VMgRb2F6 (Pmma) was studied in DFT (r2SCAN), where its formation energy equals -3.24 eV/atom.
CoCuKSe2 (I-4m2) was studied in DFT (r2SCAN), where its magnetic moment equals 0.00 μB/atom.
ThY2CaTe6 (Fdd2) was studied in hybrid DFT (HSE06), where its calculated least direct gap equals 1.48 eV.
Within r2SCAN+rVV10, InTl3Br6 (P21/c) is found to have a density of 6.03 g/cm³, an energy above competing phases of 22 meV/atom and a cohesive energy of 2.83 eV/atom.